formula & space group & case & functional & remark & cleavage energy [J/m²] \\
\hline
alpha-V$_{2}$O$_{5}$ & - & two-dimensional (2D) nanosheet, 1 layer & r2SCAN+D3(BJ) & - & 0.5 \\
WMoS2Se2 & Cm & sheet, 1 layer & PET-MAD-S 1.6+D3(BJ) (machine-learned potential) & - & 0.5 \\
FeSe & P4/nmm & sheet, 3 layers & rev-vdW-DF2 & doubtful & 0.4 \\
MgPb$_{3}$I$_{8}$ & #10 & two-dimensional (2D) nanosheet, 1 layer & PBEsol+D3 & - & 0.2 \\
As2Se3 & P21/c & sheet, 1 layer & PBE+D3(BJ) & - & 0.4 \\
NbMoReS$_{6}$ & #8 & two-dimensional (2D) nanosheet, 2 layers & PBE+D3(BJ) & - & 0.6 \\
Sn$_{2}$S$_{3}$Se & #6 & two-dimensional (2D) nanosheet, 2 layers & rev-vdW-DF2 & - & 0.3 \\
CdSn$_{3}$O$_{4}$ & #38 & two-dimensional (2D) nanosheet, 1 layer & LDA & - & 0.5 \\